First-principles data

Formula & Functional & Remark & Φ$_{Bn}$ [eV] & Φ$_{Bp}$ [eV] \\
\hline
ZrAg on top of AlGaN$_{2}$(10$\bar{1}$0) & r2SCAN with HSE06 band edges & this method failed its lab check & 0.92 & 3.26 \\
AuCu$_{3}$ on top of SiGe(001) & r2SCAN with HSE06 band edges & this method failed its lab check & 0.67 & 0.37 \\